Simulation summary

At the DD-RSH-CAM level, the cobalt interstitial in hafnon (hafnium silicate) (remark: a lower state may be missing; this method missed its lab check on levels) shows an emission width at 300 K (hole capture at charge +1) of 0.73 eV.
At the CCSD(T)//ωB97X-D3(BJ) level, the gas-phase dissociative ionization e⁻ + InMe2(nBu) → InMe(nBu) + CH3⁺ + 2 e⁻ (remark: not checked against measurements) shows a thermochemical threshold energy at 0 K of 12.54 eV.
According to GGA-PBEsol, a Mn_Al substitutional defect at the Σ7 (321)[-111] symmetric tilt GB in NiAl (CsCl type) (0.92 nm² per solute atom) (remark: not checked against measurements) has a segregation energy from a substitutional site in bulk NiAl (negative if bound) (most stable site) of -0.10 eV.
At the r2SCAN meta-GGA level, an interface-adjacent O interstitial in the Al2O3/GaN(0001) heterostructure (2.2 Å into the GaN from interface 1, the Ga face, (0001), of GaN against Al2O3, bonded to 4 Ga at charge +2, bonded to 3 Ga at charge -2) (remark: one site in one model; not converged with the cell's size; the same calculation in HSE06 missed its lab check) shows a transition level above valence band of GaN (0/-2) of 1.99 eV.
At the GGA-PBEsol level, Mn4/Ti(0001) (lowest-energy 2D structure, lying flat) (remark: includes a change of the slab's own moment; the program warned about an electronic state; the slab's magnetism may be an artefact; its magnetic state differs between methods) shows a shortest Mn-Mn distance within the cluster of 2.53 Å, a shortest distance to a surface Ti atom of 2.31 Å, a net Hirshfeld spin moment on the cluster of 11.1 μB and an adhesion energy against the free cluster frozen in this shape (positive if bound) of 11.84 eV.
At the r2SCAN+rVV10//rev-vdW-DF2 level, the reaction Mo(CH2CHCH2)Cp(CO)2* + O* → MoCp(CO)2* + CH2CH(CH2)O* on Mo(321) precovered with 10.8 O per nm² (1.67 nm² cell) (remark: the same calculation in rev-vdW-DF2 missed its lab check on clean surfaces' barriers; an adsorbed state may be short-lived; it may split as it lands; the barrier may be far too high, as the path may not begin at the reactant's lowest pose; the surface itself rearranges; the program warned about an electronic state; the layer rearranges into a higher form than its reference, and a lower one may exist; the path's real top is probably higher; only an estimate, as no saddle converged; further bonds break past the saddle) shows an activation barrier from the separately adsorbed reactants of 4.65 eV.
At the LAK on r2SCAN geometries level, a Ga atom (bonded to 4 O; to 5 O without the defect; 2.59 Å from the defect) at an O vacancy with two H 4.2 and 7.2 Å away (charge +2; as one H on metal and a hydroxyl; the missing O was bonded to 3 Ga; the metals nearest to the vacant site are Ga at 1.9 Å, Ga at 2.2 Å, Ga at 2.3 Å, Ga at 3.0 Å and Ga at 3.0 Å) in amorphous In-Ga oxide (In:Ga = 1:5) (remark: such values missed their lab check; a learned potential made the glass) shows a quadrupole coupling C_Q of ⁷¹Ga of 20.1 MHz.
At the r2SCAN on r2SCAN+rVV10 geometries level, a Si atom (bonded to 4 Cl, and to O of the surface) of intact adsorbed SiCl4 on hydroxylated (001) face of anatase-phase TiO2 bearing 4.7 terminal OH groups per square nanometer (surface concentration Γ = 0.78 nm⁻²) (remark: the real surface's full reconstruction is left out) shows a Bader charge of Si (ground state) of 2.95 e, a Bader charge of Si (with the core hole, counting its charge) of 2.45 e and an adsorbate's gain of Bader electrons with the core hole (which overstates the charge transfer) of 0.32.
At the PBEsol on r2SCAN geometries level, Zr substituting for W in amorphous W50Si20N30 (mean across local environments, one per site) (remark: not checked against measurements; a learned potential made the glass; some hops end in hardly any well; sites were chosen for an easy hop of the host's atom) shows a barrier to hop into a neighbouring W vacancy of 0.73 eV.
According to harmonic transition-state theory on optB88-vdW//rev-vdW-DF2, the reaction Co(CO)3(NO)* → Co(CO)3* + NO* on Co/Si-terminated CoSi(100) precovered with 4.3 I per nm² (1.17 nm² cell) (remark: the same calculation in rev-vdW-DF2 missed its lab check on clean surfaces' barriers; the surface itself rearranges; an adsorbed state may be short-lived; may be too fast, as any rise to the separated fragments isn't counted) has a log10 of the forward rate constant in s⁻¹ (200 °C) of 7.3, a log10 of the forward rate constant in s⁻¹ (300 °C) of 8.4 and a log10 of the forward rate constant in s⁻¹ (400 °C) of 9.2.
According to r2SCAN meta-GGA, an extra Y atom in organosilicate glass (SiCOH) with CH2 as a quarter of its bridges (charge 0, mean over cells' lowest sites) (remark: this method missed its lab check; the glass is a bond-switching model) has a distance from Y to its nearest atom of 2.11 Å.
At the RPBE//r2SCAN+rVV10 level, the reaction O-H* + Ti(NMe2)4 → O-Ti(NMe2)3* + HNMe2 (first ligand exchange) on AlN (10-10) surface, OH:Al = 1:1 and H:N = 1:1 in the top layer, OH on Al and H on N (surface supercell of 0.93 nm²) (remark: r2SCAN+rVV10 missed its lab check on barriers; a lower path may exist; other bonds change too) shows a reverse barrier (from the adsorbed products) of 0.46 eV.
At the ωB97X-D3(BJ) level, the reactant complex of the gas-phase protolysis TaH2Cp2Cl + HCl → TaHCp2Cl2 + H2 (in the singlet electronic state) shows an entropy at 298 K and 1 bar relative to the separated reactants of -124.4 J/(mol K) and a total Hirshfeld charge on the first reactant's atoms of 0.09 e.
According to r2SCAN meta-GGA, a silver-on-gallium substitution in zinc-blende gallium arsenide (space group F-43m, cubic) (charge -2, atom: As with 3 Ga at 2.40 Å and 1 Ag at 2.51 Å, 2.5 Å from the defect) has a Bader charge of As (ground state) of -0.59 e and a change in the Bader charge of As (from the perfect crystal) of 0.08 e.
At the PBEsol ΔSCF on r2SCAN geometries level, the oxygen vacancy complexed with a magnesium-on-zirconium substitution in baddeleyite (zirconia) (charge -2, on the O site with 4 Zr at 2.15 to 2.27 Å, atom: O with 2 Zr at 2.00 to 2.09 Å and 1 Mg at 2.02 Å, 2.0 Å from the defect) (remark: such values missed their lab check) shows a core-level O 1s binding-energy shift (relative to the same site in the perfect crystal) of -0.74 eV and a core-level O 1s binding-energy shift (relative to the mean over O's sites in the perfect crystal) of -0.97 eV.
At the r2SCAN meta-GGA level, a silicon-on-hafnium substitution complexed with a barium-on-hafnium substitution in monoclinic hafnium oxide (defect charge of -2) shows a Bader charge of O (one atom 4.2 Å from the defect's centre) of -1.34 e and a Bader charge of O (one atom 4.5 Å from the defect's centre) of -1.34 e.
According to HISS, the oxygen vacancy complexed with a hafnium-on-gallium substitution in monoclinic gallium oxide (Ga site with 6 O at avg. 2.00 Å and O site with 4 Ga at avg. 2.01 Å, spin moment 1 μB for charge +2 and 0 μB for charge +1, metastable state at charges +2 and +1) (remark: one charge is never the lowest (negative U); the pair isn't bound at some charges; from an extrapolated curve; such barriers missed their lab check, and real ones can be far lower) has a classical capture barrier from the configuration-coordinate curves (electron capture at charge +2) of 0.25 eV.
At the harmonic transition-state theory on r2SCAN+rVV10//rev-vdW-DF2 level, the reaction NH3* → NH2* + H* on Ir(111) precovered with 1.9 (Cp) per nm² (1.61 nm² cell) (remark: the same calculation in rev-vdW-DF2 missed its lab check on clean surfaces' barriers; the layer has a lower arrangement that the search missed; any barrier to entering the layer is left out) shows a log10 of the reaction probability per collision from the gas (300 °C, if the layer doesn't block it) of -3.0.
According to LAK on r2SCAN geometries, an O atom (bonded to 1 Ga and 2 Zn; 2.82 Å from the defect) at an O vacancy (charge +2; the missing O was bonded to 2 Ga and 1 Zn; nearest metals Ga at 1.8 Å, Zn at 2.3 Å, Ga at 2.4 Å, Ga at 3.1 Å and Ga at 3.1 Å) in amorphous Ga-Zn oxide (Ga:Zn = 2:1) (remark: such values missed their lab check; a learned potential made the glass) has a quadrupole coupling C_Q of ¹⁷O of 4.11 MHz.
According to PBEsol on r2SCAN geometries, a primary As recoil in cubic aluminum arsenide (space group F-43m, cubic) (4-fold coordinated by Al, 144 atoms in the cell, 0 K, knock-on direction ≈3° from [100] and 52° from an outward bond vector, Al atom 4.3 Å ahead and 1.9 Å off that line, one run with recoil energy 13.1 eV) (remark: not checked against measurements) has an energy stored in the relaxed damage of 4.80 eV.
According to r2SCAN+rVV10, a capacitor at V = 0 (film: wurtzite Al0.86Sc0.14N (0001), both electrodes: NbN (111) with Nb termination) (8 cation layers thick, ordered alloy with minority cations in zigzag chains, rock-salt NbN strained to match the film, abrupt interfaces, single domain) (remark: not checked against measurements) has a lower principal strain of the electrode to fit the film (positive if tensile) of 1.6 % and a higher principal strain of the electrode to fit the film (positive if tensile) of 1.9 %.
At the ωB97M-V//r2SCAN+rVV10 level, the ligand transfer F* + Zn(C2H5)2 → C2H5* + ZnF(C2H5), which hands C2H5 to a top Zr atom (originally bonded to 6 F) on β-ZrF4 (-111) surface (cell area 1.80 nm²) (remark: r2SCAN+rVV10 missed its lab check on barriers; a lower path may exist; the product has a lower form) shows an overall barrier (largest rise from any state to a later one, desorption included) of 2.55 eV.
At the HSE06 hybrid DFT level, Al on In's site next to Al on In's site in bixbyite In2O3 (space group Ia-3) (charge +1, spin 1/2, on the In site with 6 O at a mean 2.18 Å and the In site with 6 O at a mean 2.19 Å, about C1 symmetry, nucleus: In with 6 O at 2.11 to 2.32 Å, 2.32 Å from the atom with the most spin) (remark: the isotropic part lacks core polarization) shows an isotropic ¹¹⁵In hyperfine coupling a of -244 MHz and an axial ¹¹⁵In hyperfine coupling b (A∥ = a + 2b) of -6.33 MHz.
According to r2SCAN meta-GGA, Ge on Si's site near the interface of HfO2/SiO2 on Si(001) (2.5 Å into the amorphous SiO2 from interface 2, the first interface of SiO2 with HfO2, at a site bonded to 4 O, Fermi level at the VBM of Si, against Ge and Si) (remark: one site in one model; not checked against measurements) has a formation energy (charge 0) of 3.87 eV.